Calculated properties

We ran DFT (r2SCAN) on an O atom (neighbours Ga at 1.93 Å (which has 4 O), Ga at 1.98 Å (5 O), In at 2.26 Å (5 O), In at 2.39 Å (4 O); 4.22 Å from the defect) at an O vacancy holding one H (charge 0; as H on metal; the missing O was bonded to 2 In and 1 Ga; nearest metals Ga at 1.8 Å, In at 2.3 Å, In at 2.6 Å, In at 3.7 Å and In at 3.7 Å) in amorphous indium-gallium oxide (1:1 In:Ga) (remark: a learned potential made the glass; it may ionize in a larger cell; this form is never the stable one in HSE06) and found that its net s spin on the atom (in its PAW sphere) is 0.011 electrons and its net p spin on the atom (in its PAW sphere) is 0.047 electrons.
We ran r²SCAN-D4//ωB97X-D3(BJ) on the gas-phase dissociative ionization e⁻ + Mo(NtBu)(OH)2 → Mo(OH)2 + NtBu⁺ (rearranged) + 2 e⁻ (remark: not checked against measurements; a ground state's spin is unsure) and found that its thermochemical threshold energy at 0 K is 10.54 eV.
We ran DFT (r2SCAN) on an O atom (bonded to 1 Ga and 3 Zn; 2.76 Å from the defect) at an O vacancy (charge 0; the missing O was bonded to 2 Ga and 1 Zn; nearest metals Ga at 1.3 Å, Ga at 1.7 Å, Zn at 2.3 Å, Ga at 3.1 Å and Zn at 3.1 Å) in amorphous oxide with a metal composition of In:Ga:Zn = 1:3:6 (remark: not checked against measurements; a learned potential made the glass; with the core hole its sign may differ) and found that its initial-state O 1s binding-energy shift (relative to its element's mean in the defect-free film) is 0.17 eV and its initial-state O 1s binding-energy shift (relative to the same atom without the defect) is -0.03 eV.
We ran HSE06 on r²SCAN+rVV10 geometries on rock-salt Al0.67Sc0.33N co-doped with 4.17 at.% Zn and 4.17 at.% Ti (cation basis) (zero pressure, one Al28Sc16Ti2Zn2N48 SQS) (remark: not checked against measurements) and found that its highest filled level relative to the wurtzite phase's (aligned at the anions) is 0.84 eV and its lowest empty level relative to the wurtzite phase's (aligned at the anions) is -0.55 eV.
We ran r²SCAN-D4//PBE0-D3(BJ) on the gas-phase reaction FeI3 → FeI2 + I and found that its bond dissociation enthalpy at 298 K is 186.1 kJ/mol.
We ran r²SCAN (VASP) on Be solute atom at an B lattice site, coherent TB on (111), in boron arsenide (BAs) in F-43m (rotational twin, charge state -1) (remark: not checked against measurements; uncertain by about 0.005 eV from the potential step across the fault) and found that its segregation energy (on the site nearest the fault plane, negative if bound, from the side of the polar fault on which the guest's energy is lower) is -0.013 eV and its segregation energy (on the lowest site near the fault, negative if bound, from the side of the polar fault on which the guest's energy is lower) is -0.027 eV.
When gaseous RuCl3(OH)⁻ (anion of: trichloro(hydroxo)ruthenium) is calculated with ωB97M-V//ωB97X-D3(BJ), the ground-state spin multiplicity is 4.
We ran TASK on r²SCAN+rVV10 geometries on tetragonal (P4mm) BaTiO3(001) sandwiched between short-circuited Au(001) electrodes (16 cation planes thick, ending in TiO2 below and BaO above, fcc Au strained to fit the film, abrupt single-domain model, polarized toward the top interface) (remark: not checked against measurements; sensitive to the k-mesh; a band edge is near the Fermi level in r2SCAN+rVV10, so carriers may spill into the film) and found that its out-of-plane electric field in the film (negative if it opposes the polarization) is 0.5 MV/cm.
We ran r²SCAN+rVV10//rev-vdW-DF2 on the reaction MoOCl4* + Si* → MoOCl3* + SiCl* on Mo/Si-terminated tetragonal MoSi2(110) (remark: the same calculation in rev-vdW-DF2 missed its lab check; the barrier may be too low, as DFT didn't follow the whole path) and found that its activation barrier from the separately adsorbed reactants is 0.88 eV.
When a Ga atom (bonded to 4 O; 2.58 Å from the defect) at interstitial H (charge +1; as a hydroxyl; nearest metals Ga at 2.4 Å, Ga at 2.6 Å, In at 2.6 Å, Ga at 2.8 Å and Ga at 2.9 Å) in amorphous oxide with a metal composition of In:Ga:Zn = 1:4:1 is calculated with LAK on r²SCAN geometries (remark: such values missed their lab check; a learned potential made the glass; includes a lasting rearrangement of the glass), the quadrupole coupling C_Q of ⁷¹Ga is 15.3 MHz.
When bis(ethylcyclopentadienyl)ruthenium adsorbed on a full inhibitor layer of chlorotrimethylsilane (bound by SiMe3Cl → SiC3H8Cl* + ½ H2; 1.9 per nm²) on Ru (0001), bare (1.57 nm² of surface per supercell) is calculated with transition-state theory on rev-vdW-DF2//r²SCAN+rVV10 (remark: not checked against measurements; with estimated vibrations), the Arrhenius activation energy of molecular desorption (250 °C) is 1.15 eV, the log10 of the rate constant of molecular desorption in s⁻¹ (150 °C) is 4.8, the log10 of the rate constant of molecular desorption in s⁻¹ (250 °C) is 7.5 and the log10 of the rate constant of molecular desorption in s⁻¹ (350 °C) is 9.2.
We ran LAK on K4P3 in Cmcm (r2SCAN-optimized geometry with lattice parameters a < b < c) (remark: without dispersion, so weakly bound layers or chains may lie too far apart) and found that its mean Fermi velocity is 2.83 ×10⁵ m/s.
When Me2S adsorbed on α-cristobalite SiO2(101) with 4.9 single silanols per nm² (non-dissociative adsorption, θ = 0.61 nm⁻²) is calculated with r²SCAN+rVV10, the deformation energy of the surface is 0.10 eV, the deformation energy of the adsorbate is 0.00 eV, the interaction energy of the deformed adsorbate and surface is -0.73 eV and the nonlocal dispersion term of the adsorption energy is -0.22 eV.
We ran B2GP-PLYP-D3(BJ)//ωB97X-D3(BJ) on gaseous Mo(NMe2)3⁻ (triplet, anion of: tris(dimethylamido)molybdenum) (remark: the singlet is spin-contaminated, so the true gap is probably about twice this; spin-contaminated; an electronic state is unsure) and found that its electronic energy of the singlet relative to the triplet is 0.13 eV.
When the gas-phase ligand exchange Hf(N(CH3)2)4 + BH3 → HfH(N(CH3)2)3 + BH2N(CH3)2 is calculated with ωB97M-V//ωB97X-D3(BJ) (remark: not checked against measurements), the transition-state enthalpy at 298 K (relative to the separated reactants, singlet path, step 2 of 2) is -108.4 kJ/mol.
We ran r²SCAN+rVV10 on monoclinic (P21/c) Hf0.5Zr0.5O2 where Gd and Ce occupy 12.5% and 6.25% of the cation sites and compensating vacancies occupy 3.12% of the O sites (zero pressure, one Hf13Zr13Gd4Ce2O62 SQS) and found that its mean Born effective charge of Gd is 4.00 e, its mean Born effective charge of Hf is 5.15 e, its mean Born effective charge of Zr is 5.21 e, its mean Born effective charge of Ce is 5.27 e and its mean Born effective charge of O is -2.60 e.